formula; symmetry; system; functional; remark; binding-energy shift of the As 3d photoemission peak from its position in the defect-free material [eV]
zinc-blende GaAs; F-43m; interstitial O, charge 0, atom: As with 1 O at 1.76 Å and 3 Ga at 2.43 to 2.45 Å, 1.8 Å from the defect; PBEsol ΔSCF on r²SCAN geometries; "such values missed their lab check; one k-point can split like atoms by about 0.3 eV; r2SCAN's shift here is within 25% of that measured for like bonds"; 0.52